A Ga atom (bonded to 4 O at 1.83 to 1.87 Å) in reduced-density amorphous InGaZnO₄ (ρ = 4.75 g cm⁻³) (quenched, defect-free, sample ID 7) was studied in DFT (r2SCAN) (remark: such values missed their lab check; a learned potential made the glass), where its quadrupole interaction constant C_Q of the ⁷¹Ga nucleus equals 12.4 MHz and its η_Q equals 0.53.